## gas-phase reaction ZnBr2 + H2S → ZnBr(SH) + HBr
transition-state theory on PBE0-D3(BJ) results
remark: not checked against measurements; the saddle lies below the separated products; the barrier from the reactants' complex may be much higher
log10 of the rate per molecule in s⁻¹ at a co-reactant partial pressure of 100 Pa and 200 °C: 0.5
log10 of the rate per molecule in s⁻¹ at a co-reactant partial pressure of 100 Pa and 300 °C: 1.1
log10 of the rate per molecule in s⁻¹ at a co-reactant partial pressure of 100 Pa and 400 °C: 1.5

## the gas-phase reaction SiPh(OMe)3 + HF → SiF(OMe)3 + C6H6
transition-state theory on r²SCAN-D4//PBE0-D3(BJ) results
remark: not checked against measurements; the barrier from the reactants' complex may be much higher
log10 of the rate per molecule in s⁻¹ at a co-reactant partial pressure of 100 Pa and 200 °C: -8.7
log10 of the rate per molecule in s⁻¹ at a co-reactant partial pressure of 100 Pa and 300 °C: -6.8
log10 of the rate per molecule in s⁻¹ at a co-reactant partial pressure of 100 Pa and 400 °C: -5.5

## the gas-phase reaction IrH(PF3)4 + NH3 → Ir(NH2)(PF3)4 + H2
transition-state theory on ωB97M(2)//PBE0-D3(BJ) results
remark: not checked against measurements; a lower saddle may have been missed; the barrier from the reactants' complex may be much higher
log10 of the rate per molecule in s⁻¹ at a co-reactant partial pressure of 100 Pa and 200 °C: -32.2
log10 of the rate per molecule in s⁻¹ at a co-reactant partial pressure of 100 Pa and 300 °C: -25.8
log10 of the rate per molecule in s⁻¹ at a co-reactant partial pressure of 100 Pa and 400 °C: -21.3

## gas-phase reaction MoO2(iPr-amd)2 + NH3 → MoO2(NH2)(iPr-amd) + HiPr-amd, iPr-amd: N,N'-diisopropylacetamidinato
transition-state theory on r²SCAN-D4//PBE0-D3(BJ) results
remark: not checked against measurements; the barrier from the reactants' complex may be much higher
log10 of the rate per molecule in s⁻¹ at a co-reactant partial pressure of 100 Pa and 200 °C: -5.3
log10 of the rate per molecule in s⁻¹ at a co-reactant partial pressure of 100 Pa and 300 °C: -4.1
log10 of the rate per molecule in s⁻¹ at a co-reactant partial pressure of 100 Pa and 400 °C: -3.2

## gas-phase reaction SiEt4 + H2O → SiEt3(OH) + C2H6
transition-state theory on PBE0-D3(BJ) results
remark: not checked against measurements; the barrier from the reactants' complex may be much higher
log10 of the rate per molecule in s⁻¹ at a co-reactant partial pressure of 100 Pa and 200 °C: -19.7
log10 of the rate per molecule in s⁻¹ at a co-reactant partial pressure of 100 Pa and 300 °C: -15.7
log10 of the rate per molecule in s⁻¹ at a co-reactant partial pressure of 100 Pa and 400 °C: -13.0

## gas-phase reaction AlMe2Cl + HF → AlMeFCl + CH4
transition-state theory on ωB97M(2)//PBE0-D3(BJ) results
remark: not checked against measurements; the reactants first form a complex; the barrier from the reactants' complex may be much higher
log10 of the rate per molecule in s⁻¹ at a co-reactant partial pressure of 100 Pa and 200 °C: 4.4
log10 of the rate per molecule in s⁻¹ at a co-reactant partial pressure of 100 Pa and 300 °C: 4.2
log10 of the rate per molecule in s⁻¹ at a co-reactant partial pressure of 100 Pa and 400 °C: 4.0

## gas-phase reaction Zr(OiPr)4 + NH3 → Zr(NH2)(OiPr)3 + iPrOH
transition-state theory on PBE0-D3(BJ) results
remark: not checked against measurements; the saddle lies below the separated products; the barrier from the reactants' complex may be much higher
log10 of the rate per molecule in s⁻¹ at a co-reactant partial pressure of 100 Pa and 200 °C: -3.2
log10 of the rate per molecule in s⁻¹ at a co-reactant partial pressure of 100 Pa and 300 °C: -2.5
log10 of the rate per molecule in s⁻¹ at a co-reactant partial pressure of 100 Pa and 400 °C: -2.0

## gas-phase reaction ZrCp(NMe2)3 + H2O → ZrCp(NMe2)2(OH) + HNMe2
transition-state theory on ωB97M-V//PBE0-D3(BJ) results
remark: not checked against measurements; the reactants first form a complex; the barrier from the reactants' complex may be much higher
log10 of the rate per molecule in s⁻¹ at a co-reactant partial pressure of 100 Pa and 200 °C: 2.2
log10 of the rate per molecule in s⁻¹ at a co-reactant partial pressure of 100 Pa and 300 °C: 2.1
log10 of the rate per molecule in s⁻¹ at a co-reactant partial pressure of 100 Pa and 400 °C: 2.1